Computed values

the reaction Al(CH3CH(CH2)CH3)(Cp)* → Al(Cp)* + CH3CH(CH2)CH3* on Al/Cu-terminated θ-CuAl2(101) by harmonic transition-state theory on optB88-vdW//rev-vdW-DF2 (remark: the same calculation in rev-vdW-DF2 missed its lab check on barriers) => log10 of the rate constant of the forward reaction in s⁻¹ at 200 °C 5.4, log10 of the rate constant of the forward reaction in s⁻¹ at 300 °C 6.7, log10 of the rate constant of the forward reaction in s⁻¹ at 400 °C 7.5, log10 of the reverse rate constant in s⁻¹ at 300 °C, per site at unit coverages 5.3
dissociation Si2Cl6* → SiCl2SiCl3* + Cl* on the mixed Ni/Si-terminated NiSi(111) surface precovered with 1.9 dmap per nm², 1.54 nm² cell, dmap: 1-dimethylamino-2-propoxide by RPBE//rev-vdW-DF2 (remark: the layer has a lower arrangement that the search missed; the saddle is mainly another motion than the bond's breaking) => apparent activation energy relative to the gas-phase reactant 1.78 eV
B3 AlAs, point defect Ge_Al, total magnetic moment 0 μB for q = +1 and 1 μB for q = 0 by DD-r2SCAN (remark: such values missed their lab check) => lattice relaxation energy in charge state +1, starting from the relaxed structure of charge state 0 0.24 eV, Huang–Rhys factor on the q = +1 potential energy surface, starting from the q = 0 structure 9.3, effective phonon energy ħΩ in charge state +1, along the +1/0 configuration coordinate 24 meV, lattice relaxation energy in charge state 0, starting from the relaxed structure of charge state +1 0.22 eV, Huang–Rhys factor on the q = 0 potential energy surface, starting from the q = +1 structure 9.2, effective phonon energy ħΩ in charge state 0, along the +1/0 configuration coordinate 22 meV
(110) face of bare tantalum, ordered monolayer of the phosphonic acid C4H11O3P (R-PO(OH)2 → RPO3* + H2, R = butyl), molecular coverage 4.35 nm⁻², 1 per periodic cell by r2SCAN+rVV10 on rev-vdW-DF2 geometries (remark: this kind of calculation missed its lab check; such changes were mostly too negative) => work function difference (coated minus uncoated) -2.36 eV
germanium (100)-(2×1) surface whose dimers each carry one OH and one H, with OH always on the same side of the row, etch step (*Ge)2(*GeH)Ge(OH) + HF(g) + HF(g) → (*Ge)2GeF(OH) + *GeH2 + HF(g) (HF breaking the Ge-Ge dimer bond, with a second HF as the proton's relay), reacting Ge with initial Ge–O 1.80 Å and Ge–Ge 2.44, 2.45, 2.51 Å, 2.51 Å bond cleaved, 1.28 nm² supercell by HSE06-D3(BJ)//r2SCAN+rVV10 (remark: not checked against measurements) => total binding energy of the two coadsorbed reactants relative to the free molecules and surface (negative if bound) -1.55 eV, reaction energy from separated reactants to separated products -0.38 eV, ΔE (separated reactants → adsorbed products) -0.73 eV, desorption energy E_des of the volatile product 0.35 eV
gas-phase ligand exchange Ru(acac)3 + BH3 → RuH(acac)2 + BH2OC(CH3)(CHC(CH3)(O)), acac: acetylacetonate by r2SCAN-D4//ωB97X-D3(BJ) (remark: not checked against measurements) => transition-state enthalpy at 298 K relative to the separated reactants, doublet path, step 1 of 2 -26.4 kJ/mol
oxidative attack of Br2 on the Zn–Se bond of the Zn(OH)(H2O)2–SeH cluster model of ZnSe in water, microsolvated by 3 additional H2O, c(etchant) = 1 mol/L, oxidation in multiple steps by LC-ωPBE-D3(BJ)/SMD//B3LYP-D4 (remark: this method missed its lab check; the metal has fewer neighbors than in many solids, so may react far more easily than its film; the metal may hold too few waters; ωB97M-V's barriers on metals are below measured ones) => Gibbs free energy of activation ΔG‡ at 25 °C for the greatest climb from the reactants or any previously reached minimum 8.4 kJ/mol, common logarithm of the transition-state theory (TST) rate per bond per second in 1 molar etchant at 25 °C 11.3
surface step MoF5* + H* → MoF4* + HF* on the Mo/Si-terminated (110) surface of tetragonal MoSi2 by harmonic transition-state theory on optB88-vdW//rev-vdW-DF2 (remark: the same calculation in rev-vdW-DF2 missed its lab check on barriers) => common logarithm of the rate constant of the forward reaction in s⁻¹ per site, at 200 °C and unit coverages -3.6, common logarithm of the rate constant of the forward reaction in s⁻¹ per site, at 300 °C and unit coverages -0.8, common logarithm of the rate constant of the forward reaction in s⁻¹ per site, at 400 °C and unit coverages 1.2, log10 of the reverse rate constant in s⁻¹ at 300 °C, per site at unit coverages 2.2
amorphous HfO2 on amorphous InGaZnO4, O atom (bonded to 3 Hf at 2.04 to 2.13 Å; 2.7 Å from the defect's centre; 1.7 Å into the amorphous HfO2 from the interface) at an O vacancy with added H (charge +3; 2.7 Å into the amorphous HfO2 from the interface) in a stack by PBEsol ΔSCF on HSE06 geometries (remark: atoms' shifts narrowly missed their lab check; one small model of the interface; includes a wider rearrangement of the stack; atoms move off their sites; the passivant doesn't stay bonded at the defect) => O 1s binding energy shift with respect to the same atom without the defect 0.54 eV, initial-state component of the O 1s CLS vs. the same atom in the defect-free cell 0.46 eV, screening part of the defect-induced O 1s core-level shift (same atom, with vs. without the defect) 0.08 eV
near-interface O dangling bond back-bonded to two Al for amorphous Al2O3 on monolayer MoS2, 1.6 Å into the amorphous Al2O3 from interface 1, total charge 0, reaction: O-H + H′2 → O-H′ + HH′ by r2SCAN+rVV10 (remark: one path at one site in one model; an end point may not be fully relaxed; more than one step, with one saddle converged; not checked against measurements) => reverse reaction barrier 1.52 eV
MoSSe/MoSSe bilayer whose lower layer has its S side up and upper layer its S side down (Se-Mo-S then S-Mo-Se from the bottom), stacked midway between AbA BcB and AbA CaC, +4% in-plane biaxial strain, sites labeled bottom to top, uppercase for anions and lowercase for cations by optB86b-vdW (remark: not checked against measurements; sensitive to the choice of valence shells) => ΔE_tot w.r.t. AbA BcB stacking 19.11 meV per unit cell, distance from the top atomic plane of the lower layer to the bottom atomic plane of the upper layer 3.053 Å
near-interface O vacancy with added NH, for a-HfO2 on a-In2O3, at a depth of 0.6 Å in amorphous In2O3 from interface 1 by r²SCAN (remark: one site in one model; shallow levels aren't counted; the passivant doesn't stay bonded at the defect; the defect moves or rebonds away from this site; includes a wider rearrangement of the stack; a more oxidized form may be more stable) => equilibrium charge state for EF = E_VBM of a-In2O3 6 e
monoclinic Ga2O3, C_O-Fe_Ga pair, most stable configuration of each charge state by DD-r2SCAN (remark: the supercell may bias an open shell's anisotropy; not checked against measurements) => lowest principal value of the elastic dipole tensor for q = -1, EF = E_VBM (positive = expansive) 4.1 eV, elastic dipole tensor, middle principal component, q = -1, EF at VBM, positive if the defect expands the lattice 9.5 eV, largest principal value of the elastic dipole tensor in charge state -1 with the Fermi level at the VBM (positive for lattice expansion) 12.1 eV
amorphous InGaZnO4 cooled from the melt at 270 K/ps, O atom (bonded to 2 In and 1 Zn; 2.84 Å from the defect) at an O vacancy with one H 2.1 Å away (charge -1; as H on metal; the missing O was bonded to 1 Ga and 3 Zn; the metals nearest to the vacant site are Ga at 1.7 Å, Zn at 1.8 Å, Zn at 2.0 Å, Zn at 2.6 Å and Zn at 2.7 Å) by r²SCAN (remark: not checked against measurements; a learned potential made the glass; it may ionize in a larger cell; metals trap two of the electrons, and in HSE06 such forms are almost never as stable as charge +1; includes a lasting rearrangement of the glass; without the cell's charged background, about 0.2 eV higher per unit of positive charge; with the core hole its sign may differ) => O 1s XPS binding energy shift (initial-state approximation) referenced to the mean of all O sites in the defect-free film -0.14 eV, initial-state O 1s core-level shift (CLS) from the same atom's binding energy in the pristine structure -0.28 eV
reaction AlH3(N(CH3)3)* → AlH3* + N(CH3)3* on Al-terminated Al3Ti(110) precovered with 6.4 I per nm², A = 1.4 nm² by RPBE//rev-vdW-DF2 (remark: the layer has a lower arrangement that the search missed; only an estimate, as no saddle converged; it binds differently on the clean surface) => difference in gas-referenced transition-state energy between the covered and clean surfaces (covered − clean) 0.86 eV
α-AlF3(01-12) at its fivefold site, ligand transfer F* + Si(CH3)3(NMe2) → NMe2* + SiF(CH3)3, which hands NMe2 to a top Al atom (originally bonded to 5 F), 1.92 nm² cell by rev-vdW-DF2//r2SCAN+rVV10 (remark: r2SCAN+rVV10 missed its lab check on barriers; the product has a lower form) => overall barrier including desorption (largest rise from any state to a later one) 2.23 eV
MnCl2(10-14), reaction Mn(SCH3)2* → Mn vacancy + Mn(SCH3)2(g) at a top Mn atom (originally bonded to 5 Cl), cell area 1.58 nm² by HSE06-D3(BJ)//r2SCAN+rVV10 (remark: not checked against measurements) => ΔE_des of the etch product 3.83 eV
ordered Mg0.5Zn0.5O (space group Pmc21), point defect Mn_Mg, ordered phase of the alloy by DD-RSH-CAM => shortest Mn–O separation, defect charge 0 2.04 Å, Mn displacement from the ideal lattice site, charge state 0 0.00 Å
borosilicate glass (BSG) with 4 B atoms per 15 Si atoms (Si30B8O72 cell), one triplet O2 molecule, energetically preferred site in one glass model, centered 3.38 Å from the nearest atom of the unperturbed network, closest approach O–O at 3.15 Å by PBE0-D3(BJ) on r2SCAN+rVV10 geometries (remark: not checked against measurements; the glass is a bond-switching model; the search can miss sites where the gas takes an electron or reacts) => energy of solution from the gas phase (negative if energetically favourable) -0.24 eV
hexagonal La2O3 (space group P-3m1), F_O-Hf_La pair, charge -1, spin 1/2, on the O site with 6 La at a mean 2.73 Å, about C1 symmetry, nucleus: F with 5 La at 2.59 to 2.95 Å and 2 O at 2.92 to 2.97 Å, part of the defect, 2.76 Å from the atom with the most spin by r2SCAN on HSE06 geometries (remark: the cell is far too small for this state; in a test radical the isotropic part was over 25% off the all-electron value) => isotropic ¹⁹F hyperfine coupling constant 8.19 MHz, anisotropic hf coupling A_aniso of ¹⁹F (A∥ = A_iso + 2A_aniso) 0.76 MHz
monoclinic ZrO2, point defect Y_Zr, charge 0, spin 1/2, about C1 symmetry, nucleus: O with 3 Zr at 2.05 to 2.17 Å, 2.77 Å from the atom with the most spin by r2SCAN on HSE06 geometries (remark: a lower, rearranged state exists) => ¹⁷O quadrupole coupling constant -1.56 MHz, Voronoi spin population of the atom 0.077 electrons
gas-phase dissociative electron attachment e⁻ + Ru(CO)4(py) → Ru(CO)3(py)⁻ + CO, py: pyridine by B2GP-PLYP-D3(BJ)//ωB97X-D3(BJ) (remark: not checked against measurements) => minimum energy thermochemically required for the reaction at 0 K 0.20 eV
reaction CHCHCCHCCH* + O* → CHCHCCHCC* + OH* on the Ir(100) surface by RPBE//rev-vdW-DF2 => energy barrier measured from the isolated adsorbed reactants 1.15 eV
Pca2_1 Hf0.5Zr0.5O2(111) ferroelectric capacitor with Pt(111) electrodes under short-circuit boundary conditions, 6 cation planes thick, ordered alloy, fcc Pt strained to fit the film, abrupt single-domain model, polarization counted from cubic fluorite, with 1 O removed for each outermost cation at its top interface, polarized toward the top interface by RPBE on r2SCAN+rVV10 geometries (remark: not checked against measurements; an electrode reconstructed; the film became polar in the plane at an interface; an electrode reconstructed in the reference capacitor; includes any change in the interface's reconstruction) => relative formation energy ΔEf (stoichiometric interface as zero, O2 reservoir at 0 K, uncorrected) 2.91 eV per O removed
diamond cubic Si (space group Fd-3m), Au on Si's site next to interstitial vanadium (V, which isn't a vacancy), charge -1, spin 3/2, about C3v symmetry by r2SCAN on HSE06 geometries (remark: sensitive to the k-mesh) => total gold spin population -0.05 electrons, total silicon spin population 0.81 electrons, total vanadium spin population 2.24 electrons
amorphous Ga-Zn oxide (Ga:Zn = 2:1), Ga atom (with a share of the trapped electrons; neighbours O at 1.86, 1.87 and 1.92 Å; nearest metal Ga at 2.43 Å; 1.75 Å from the defect) at an O vacancy (charge 0; the missing O was bonded to 2 Ga and 1 Zn; nearest metals Ga at 1.4 Å, Ga at 1.7 Å, Zn at 2.3 Å, Ga at 3.1 Å and Ga at 3.1 Å) by r²SCAN (remark: such values missed their lab check; a learned potential made the glass) => nuclear quadrupole coupling constant C_Q of ⁷¹Ga 11.3 MHz, asymmetry parameter of the nuclear quadrupole interaction 0.67
alpha-Al2O3 (space group R-3c), Y on Al's site next to a vacancy of O, net spin 0 μB at charge 0 and 1 μB at charge -1 by HSE => acceptor ionization energy (0/-1) 6.91 eV, (0/-1) level's depth below the conduction band minimum 1.20 eV
anatase TiO2, point defect Co_Ti, total magnetic moment 4 μB for q = -1 and 3 μB for q = -2 by r²SCAN (remark: such values missed their lab check) => lattice relaxation energy in charge state -1, starting from the relaxed structure of charge state -2 0.67 eV, Huang–Rhys factor on the q = -1 potential energy surface, starting from the q = -2 structure 11, effective phonon energy ħΩ in charge state -1, along the -1/-2 configuration coordinate 49 meV, lattice relaxation energy in charge state -2, starting from the relaxed structure of charge state -1 0.63 eV, Huang–Rhys factor on the q = -2 potential energy surface, starting from the q = -1 structure 11, effective phonon energy ħΩ in charge state -2, along the -1/-2 configuration coordinate 45 meV
atomic hydrogen on Rh(111) at a preadsorbed hfac coverage of 1.9 nm⁻², 1.57 nm² cell, hfac: hexafluoroacetylacetonate by RPBE//rev-vdW-DF2 (remark: the same calculation in rev-vdW-DF2 missed its lab check on clean surfaces) => formation energy relative to H2(g) -0.27 eV
non-polar orthorhombic (Pbcn) HfO2 with S on 3.12% of the anion sites, fully relaxed Hf32O62S2 supercell by HSE06 on r2SCAN+rVV10 geometries (remark: not checked against measurements) => HOMO offset relative to the polar orthorhombic Pca2_1 phase, with levels aligned at the anions -0.42 eV, ΔEC relative to the polar Pca21 phase (aligned at the anions) 0.18 eV
Si dangling bond with two Si and one O back-bonds near the SiO2/Si(001) interface (model 3), 0.7 Å into the Si from interface 2, total charge 0, reaction: Si-H + HF → Si-F + H2 by r2SCAN + harmonic transition-state theory (remark: one path at one site in one model; an end point may not be fully relaxed; only H's modes are counted; no tunnelling; not checked against measurements) => hydrogen/deuterium rate ratio of the forward reaction at 125 °C 3.1, hydrogen/deuterium rate ratio of the forward reaction at 400 °C 2.2
Nb4N3 (space group I4/mmm), platinum diffusion by exchange with a vacancy, Nb-site substitutional–vacancy pair, vacancy also on the Nb site by r²SCAN (remark: this method missed its lab check) => activation energy for diffusion with a frozen-in vacancy concentration 3.21 eV